DFT results

Compound, Symmetry, Theory, Surface energy σ [J m-2]
(10-14) HfTiC2 surface, "R-3m, rhombohedral", r2SCAN meta-GGA, 1.8